First-principles data

[DFT-r2SCAN] Tl2CdGeS4 (I-42m), (100) surface, 11.5 Å film: surface energy = 0.2 J/m2
[EAM (force field)] Ni3Cu4(001) surface (C2/m), 5.2 Å thick: surface energy = 1.8 J/m2
[DFT-PBEsol] Sc2S3 (C2/c), (010) surface, 21.7 Å film: surface energy = 0.5 J/m2
[HSE12s] V7Sn(100) surface (I4/mmm), 10.6 Å thick (remark: doubtful: it includes the strain energy of another functional's geometry): surface energy = 2.5 J/m2
[DFT-HSE06] ScMo2Al4(101) surface (I4/mmm), 4.1 Å thick (remark: doubtful: it includes the strain energy of another functional's geometry): surface energy = 1.8 J/m2
[DFT-r2SCAN] Fe7Ir (I4/mmm), (100) surface, 10.1 Å film: surface energy = 2.5 J/m2
[DFT-r2SCAN] Ru5Rh(10-10) surface (R32), 6.7 Å thick: surface energy = 3.5 J/m2
[PET-OMat-S (machine-learned potential)] TiRhPtZn (I-4m2), (100) surface, 10.0 Å film: surface energy = 2.0 J/m2
[DFT-PBEsol] Ti3Ru2(110) surface (P4/mmm), 8.6 Å thick: surface energy = 2.5 J/m2
[PET-MAD-S 1.6 (machine-learned potential)] CaIrGa4(001) surface (Pmma), 6.9 Å thick: surface energy = 0.9 J/m2
[PET-OMat-S (machine-learned potential)] Ir5Rh (Amm2), (110) surface, 5.8 Å film: surface energy = 2.6 J/m2
[DFT-r2SCAN] Cd2HgO3(11-20) surface (R-3m), 6.8 Å thick: surface energy = 0.7 J/m2
[rev-vdW-DF2] Hf2CN(101) surface (I4_1/amd), 8.1 Å thick (remark: doubtful: it includes the strain energy of another functional's geometry): surface energy = 2.6 J/m2
[DFT-PBEsol] TaNb2W3(110) surface (P4/mmm), 9.1 Å thick: surface energy = 3.0 J/m2
[BEEF-vdW] MgPtO3(11-20) surface (R3c), 5.2 Å thick (remark: doubtful: it includes the strain energy of another functional's geometry): surface energy = 1.6 J/m2
[r²SCAN+D3(BJ)] FrVTe2(001) surface (C2/c), 8.5 Å thick (remark: doubtful: it includes the strain energy of another functional's geometry): surface energy = 0.4 J/m2
[DFT-r2SCAN] Cd2HgSSe2 (Cmc21), (100) surface, 12.8 Å film: surface energy = 0.3 J/m2
[DFT-HSE06] Y3Ag3Si2Ge(10-10) surface (P-62m), 6.0 Å thick (remark: doubtful: it includes the strain energy of another functional's geometry): surface energy = 1.5 J/m2
[DFT-r2SCAN] CaCuAs (I41md), (110) surface, 4.3 Å film: surface energy = 0.9 J/m2
[PET-OMAD-S (machine-learned potential)] Y3Au2Zn(110) surface (P4/mmm), 10.1 Å thick: surface energy = 1.0 J/m2
[DFT-PBEsol] Au3Ag2CuIn2 (Cm), (010) surface, 6.0 Å film: surface energy = 0.7 J/m2
[DFT-HSE06] Fe6Co(0001) surface (R-3m), 17.0 Å thick (remark: doubtful: it includes the strain energy of another functional's geometry): surface energy = 2.6 J/m2
[optB88-vdW] Sr8MgIn2(001) surface (Immm), 16.1 Å thick (remark: doubtful: it includes the strain energy of another functional's geometry): surface energy = 0.5 J/m2
[DFT-PBEsol] In3BiSe(100) surface (P2_1/m), 6.5 Å thick: surface energy = 0.3 J/m2